Computed values

Crystal, Symmetry, System, Method, Result, expt.
CuAuAl2O4, P-6m2, 1 + 1 superlattice, PET-OMat-S (machine-learned potential), Hill-averaged shear modulus GH 75.83 GPa; Hill-averaged Young's modulus 197.9 GPa; maximum zone-centre vibrational frequency of the computational cell 762.3 1/cm; Voigt-Reuss-Hill Poisson ratio ν_VRH 0.305; aggregate compressional wave velocity VP 6.106 km/s; polycrystalline shear wave velocity 3.234 km/s, -
Mg4S2SeTe, P4mm, -, PET-MAD-S 1.6 (machine-learned potential), Hill-averaged shear modulus GH 35.54 GPa; Hill-averaged Young's modulus 87.57 GPa; C11 121.0 GPa; C12 27.66 GPa; C13 35.56 GPa; C33 66.21 GPa, -
ZnBiS2I, C2/m, -, PET-OMat-S (machine-learned potential), Hill-averaged shear modulus GH 15.22 GPa; Hill-averaged Young's modulus 37.46 GPa; Voigt-Reuss-Hill Poisson ratio ν_VRH 0.231; aggregate compressional wave velocity VP 2.705 km/s; polycrystalline shear wave velocity 1.601 km/s; Debye temperature derived from elastic moduli 178.1 K, -
Ag2CaBaP2, P-3m1, -, PET-OMAD-S (machine-learned potential), Hill-averaged shear modulus GH 35.12 GPa; Hill-averaged Young's modulus 88.41 GPa; C11 137.0 GPa; C12 48.01 GPa; C13 36.46 GPa; C33 69.03 GPa, -
TiNb6In, Pm-3, -, SevenNet-0 (machine-learned potential), Hill-averaged shear modulus GH 48.34 GPa; Hill-averaged Young's modulus 131.5 GPa; C11 238.9 GPa; C12 115.7 GPa; C44 41.09 GPa; Voigt-Reuss-Hill Poisson ratio ν_VRH 0.360, -
TaRuIrCo, Pmmm, -, SevenNet-l3i5 (machine-learned potential), Hill-averaged shear modulus GH 67.95 GPa; Hill-averaged Young's modulus 188.2 GPa; Voigt-Reuss-Hill Poisson ratio ν_VRH 0.385; aggregate compressional wave velocity VP 4.847 km/s; polycrystalline shear wave velocity 2.094 km/s; Debye temperature derived from elastic moduli 290.3 K, -
ScCdSbTe, R3m, -, PET-OMat-S (machine-learned potential), Hill-averaged shear modulus GH 6.24 GPa; Hill-averaged Young's modulus 17.73 GPa; C11 45.70 GPa; C12 31.30 GPa; C13 32.34 GPa; C33 51.52 GPa, -
CuGaTeSe, Cc, -, PET-OMAD-S (machine-learned potential), Hill-averaged shear modulus GH 24.65 GPa; Hill-averaged Young's modulus 64.92 GPa; maximum zone-centre vibrational frequency of the computational cell 228.3 1/cm; alloy formation enthalpy from the I-42d parent compounds CuGaSe2 and CuGaTe2 10.08 meV per atom; Voigt-Reuss-Hill Poisson ratio ν_VRH 0.317; aggregate compressional wave velocity VP 3.959 km/s, -
Na2CuPS4, I-4, -, DFT-PBEsol, Hill-averaged shear modulus GH 9.78 GPa; Hill-averaged Young's modulus 26.91 GPa; Voigt-Reuss-Hill Poisson ratio ν_VRH 0.375; aggregate compressional wave velocity VP 4.239 km/s; polycrystalline shear wave velocity 1.893 km/s; Debye temperature derived from elastic moduli 232.6 K, -
PtIrGeSi, Pmn2_1, -, PET-OMat-S (machine-learned potential), Hill-averaged shear modulus GH 81.85 GPa; Hill-averaged Young's modulus 213.3 GPa; Voigt-Reuss-Hill Poisson ratio ν_VRH 0.303; aggregate compressional wave velocity VP 4.723 km/s; polycrystalline shear wave velocity 2.511 km/s; Debye temperature derived from elastic moduli 334.3 K, -
ZrBi2CaO6, R3, -, MACE-MPA-0 (machine-learned potential), Hill-averaged shear modulus GH 29.52 GPa; Hill-averaged Young's modulus 78.01 GPa; C11 142.2 GPa; C12 83.52 GPa; C13 35.08 GPa; C33 96.25 GPa, -
Al5N2As3, I-4m2, -, PET-OMat-S (machine-learned potential), Hill-averaged shear modulus GH 55.75 GPa; Hill-averaged Young's modulus 140.9 GPa; C11 188.7 GPa; C12 55.45 GPa; C13 67.76 GPa; C33 141.4 GPa, -
MoTiSi, P-62m, -, DFT-PBEsol, Hill-averaged shear modulus GH 85.54 GPa; Hill-averaged Young's modulus 224.3 GPa; C11 326.5 GPa; C12 153.6 GPa; C13 140.8 GPa; C33 268.7 GPa, -
SnZrBa2O6, Fm-3m, -, DFT-PBEsol, Hill-averaged shear modulus GH 95.45 GPa; Hill-averaged Young's modulus 238.8 GPa; C11 298.6 GPa; C12 90.13 GPa; C44 90.00 GPa, -
InNaTe2, C2, -, PET-MAD-S 1.6 (machine-learned potential), Hill-averaged shear modulus GH 11.09 GPa; Hill-averaged Young's modulus 28.55 GPa; Voigt-Reuss-Hill Poisson ratio ν_VRH 0.287; aggregate compressional wave velocity VP 2.748 km/s; polycrystalline shear wave velocity 1.501 km/s; Debye temperature derived from elastic moduli 155.1 K, -
RuNiCuAl2, I4mm, -, SevenNet-l3i5 (machine-learned potential), Hill-averaged shear modulus GH 64.17 GPa; Hill-averaged Young's modulus 171.4 GPa; C11 239.5 GPa; C12 151.3 GPa; C13 131.3 GPa; C33 257.6 GPa, -
ordered BaS0.5Te0.5, R-3m, -, PET-OMAD-S (machine-learned potential), Hill-averaged shear modulus GH 20.31 GPa; Hill-averaged Young's modulus 51.42 GPa; C11 61.56 GPa; C12 21.06 GPa; C13 27.49 GPa; C33 54.18 GPa, -
Ag4SrP2, R-3m, -, PET-MAD-S 1.6 (machine-learned potential), Hill-averaged shear modulus GH 21.62 GPa; Hill-averaged Young's modulus 58.30 GPa; C11 122.0 GPa; C12 57.28 GPa; C13 34.10 GPa; C33 93.16 GPa, -
TlAgSSe, I2_12_12_1, -, MACE-MPA-0 (machine-learned potential), Hill-averaged shear modulus GH 9.27 GPa; Hill-averaged Young's modulus 25.77 GPa; Voigt-Reuss-Hill Poisson ratio ν_VRH 0.389; aggregate compressional wave velocity VP 2.866 km/s; polycrystalline shear wave velocity 1.220 km/s; Debye temperature derived from elastic moduli 134.9 K, -
SrZrAu2Zn2, P-3m1, -, PET-OMAD-S (machine-learned potential), Hill-averaged shear modulus GH 31.96 GPa; Hill-averaged Young's modulus 83.89 GPa; C11 162.1 GPa; C12 76.57 GPa; C13 35.00 GPa; C33 94.78 GPa, -
Bi2BaS4, Cmcm, -, PET-OMat-S (machine-learned potential), Hill-averaged shear modulus GH 20.55 GPa; Hill-averaged Young's modulus 54.50 GPa; Voigt-Reuss-Hill Poisson ratio ν_VRH 0.326; aggregate compressional wave velocity VP 3.719 km/s; polycrystalline shear wave velocity 1.888 km/s; Debye temperature derived from elastic moduli 207.1 K, -
MoB2, Pmmn, -, PET-OMAD-S (machine-learned potential), Hill-averaged shear modulus GH 174.8 GPa; Hill-averaged Young's modulus 431.8 GPa; Voigt-Reuss-Hill Poisson ratio ν_VRH 0.235; aggregate compressional wave velocity VP 8.511 km/s; polycrystalline shear wave velocity 5.010 km/s; Debye temperature derived from elastic moduli 784.9 K, "MoB2 (phase not stated): Young's modulus = 569 GPa, Debye temperature = 534 K (calorimetric, low temperature, acoustic modes only convention, low-temperature heat capacity)"
AuAgCa2O4, C2/m, -, DFT-r2SCAN, Hill-averaged shear modulus GH 43.14 GPa; Hill-averaged Young's modulus 113.9 GPa; Voigt-Reuss-Hill Poisson ratio ν_VRH 0.320; aggregate compressional wave velocity VP 4.902 km/s; polycrystalline shear wave velocity 2.521 km/s, -
Al4NAs2Sb, I-4, -, DFT-PBEsol, Hill-averaged shear modulus GH 41.56 GPa; Hill-averaged Young's modulus 107.1 GPa; C11 124.6 GPa; C12 64.16 GPa; C13 66.60 GPa; C33 114.2 GPa, -